Computed values

- CuAl2-type Cr₂B, Fe-for-Cr substitution (Fe_{Cr}), 1/16 substitution: GGA-PBEsol density of states within about 0.4 eV of the Fermi energy 0.823 states/eV per atom
- La₃FeAl₃Si₂ in P31m: WC density of states within about 0.4 eV of the Fermi energy 0.595 states/eV per atom
- Ca2Rh3CuSb4 in C222, Na substituting for Ca, 1 in 6: r²SCAN density of states within about 0.4 eV of the Fermi energy 0.514 states/eV per atom
- BaMo₆Te₈ in R-3: r2SCAN-L (remark: doubtful: the average over energy may be far from the value at the Fermi level itself, and can even change the other way) density of states within about 0.4 eV of the Fermi energy 0.339 states/eV per atom
- RhCoZnSn in F-43m, Mn substituting for Co, 25% Mn: AM05 (remark: doubtful) density of states within about 0.4 eV of the Fermi energy 0.593 states/eV per atom, cell spin magnetic moment 0.021 μB, highest spin magnetic moment among all atomic sites 2.524 μB
- Nb₄O₅ in P4₂/nmc, La-for-Nb substitution (La_{Nb}), 1/16 substitution: HSE density of states within about 0.4 eV of the Fermi energy 0.169 states/eV per atom
- W5Ge4Si6 in I4mm: GGA-PBEsol density of states within about 0.4 eV of the Fermi energy 0.189 states/eV per atom
- Mg₂LaNi₉ in R-3m, neutral missing Ni atom (v_{Ni}) (site 1 of 3), 36 atoms per supercell: HISS density of states within about 0.4 eV of the Fermi energy 0.249 states/eV per atom, spin polarization ratio near the Fermi energy -2.90 %, cell spin magnetic moment 10.94 μB, highest spin magnetic moment among all atomic sites 0.817 μB